Simulation summary

Formula; Space group; Case; Theory; Result
L12 TaRh3; Pm-3m; V substituting for Rh, 1 in 24; PBEsol; "density of states within about 0.4 eV of the Fermi level 0.621 states/eV per atom; spin polarisation near the Fermi level 1.18 %; net spin moment of the cell 0.928 μB; largest spin moment on one atom 0.737 μB"
uranium scandium sulfide UScS3; No. 63; S-site Sb (site 1 of 2), doped with 5.56% antimony; r2SCAN; "density of states within about 0.4 eV of the Fermi level 0.478 states/eV per atom; spin polarisation near the Fermi level 74.18 %; net spin moment of the cell 15.74 μB; largest spin moment on one atom 2.540 μB"
Ta-Cu-Ga compound Ta4CuGa; No. 97; -; LDA; density of states within about 0.4 eV of the Fermi level 0.745 states/eV per atom
palladium tin selenide Pd5SnSe2; No. 139; -; rev-vdW-DF2; density of states within about 0.4 eV of the Fermi level 0.456 states/eV per atom
titanium zinc nitride Ti3Zn2N; No. 213; neutral interstitial H atom, 24 atoms/cell; HSE06; density of states within about 0.4 eV of the Fermi level 0.654 states/eV per atom
Y4CNS2; No. 164; neutral S on the N site, 32 atoms/cell; PBEsol; density of states within about 0.4 eV of the Fermi level 0.240 states/eV per atom
lanthanum iridium cobalt oxide LaIrCoO6; No. 149; neutral missing O atom, 27 atoms/cell; PBEsol; "density of states within about 0.4 eV of the Fermi level 0.655 states/eV per atom; spin polarisation near the Fermi level -12.64 %; net spin moment of the cell 5.471 μB; largest spin moment on one atom 0.766 μB"
Sr-Ca compound Sr3Ca5; No. 166; neutral missing Sr atom (next to 3 Ca and 9 Sr), 32 atoms/cell; HSE06; density of states within about 0.4 eV of the Fermi level 0.946 states/eV per atom